Simulation summary

pristine GaAs(110) after an uptake of 1.5 Cl atoms nm⁻², recoil ejection of AsCl from the surface, T = 0 K, supercell area 1.35 nm², one trajectory following a 6.19 eV outward normal recoil of the whole AsCl species, with its As atom 1.99 Å deeper than the topmost atom and 3 As–Ga bonds to the surface / r2SCAN molecular dynamics / kinetic energy of the AsCl along the normal (at 16.25 fs) 5.55 eV / kinetic energy of the AsCl along the normal (at 33.61 fs) 4.30 eV / kinetic energy of the AsCl along the normal (at 52.86 fs) 3.10 eV / kinetic energy of the AsCl along the normal (at 76.21 fs) 2.06 eV / kinetic energy of the AsCl along the normal (at 107.47 fs) 1.16 eV / kinetic energy of the AsCl along the normal (at 147.66 fs) 0.67 eV